First-principles data

## germanium
WC results
density of states within about 0.2 eV of the Fermi energy: 0.019 states/eV per atom

## YRh3Al2 (P6/mmm), on the lattice of YCu3Al2
WC results
density of states within about 0.2 eV of the Fermi energy: 0.618 states/eV per atom

## hexagonal molybdenum monophosphide, under +4.5% shear between [0001] and [11$\bar{2}$0]
HSE results
density of states within about 0.2 eV of the Fermi energy: 0.286 states/eV per atom
average band velocity magnitude at E$_{F}$: 7.870 10⁵ m/s
strain energy: 17.01 meV/atom
shearing stress: 8.583 GPa

## Nb$_{2}$WTa$_{2}$ (I4mm, tetragonal)
r²SCAN results
density of states within about 0.2 eV of the Fermi energy: 1.112 states/eV per atom
orientationally averaged unscreened plasma frequency: 7.886 eV
Drude ħω_p (ab-plane component): 8.245 eV
intraband plasma energy for polarisation parallel to the c axis: 7.117 eV
orientationally averaged ρλ figure of merit: 5.056 10⁻¹⁶ Ω m²
in-plane ρλ product: 4.584 10⁻¹⁶ Ω m²